| Compound | Symmetry | System | Theory | e²qQ/h of ⁷³Ge [MHz] | ∫(ρ↑ − ρ↓) dV over the atom's Voronoi cell [electrons] |
|---|---|---|---|---|---|
| rutile GeO2 | P4_2/mnm | palladium dopant on a germanium site (Pd_{Ge}), charge -1, spin 1/2, about C2h symmetry, nucleus: Ge with 6 O at 1.80 to 1.92 Å, 3.47 Å from the atom with the most spin, mean of 4 alike | DD-PBE0 on HSE06 geometries | 36.6 | 0.003 |